{"compound": "AlSc3GaN5", "space_group": "R3m, #160", "method": "DFT (r2SCAN)", "hole conductivity effective mass (directional harmonic mean) [m0]": 0.614}
{"compound": "Nb2RuAl3", "space_group": "R-3m, #166", "method": "DFT-LDA", "formation energy [eV atom⁻¹]": -0.43}
{"compound": "La3In2Si", "space_group": "P-3m1, #164", "method": "hybrid DFT (HSE06)", "frequency of the lowest Γ-point optical mode (negative values denote imaginary frequencies) [cm^-1]": 56.38}
{"compound": "ordered AlAs0.5Sb0.5", "space_group": "I-42d, #122", "method": "DFT (PBEsol)", "remark": "doubtful", "average electron effective mass [m0]": 0.32}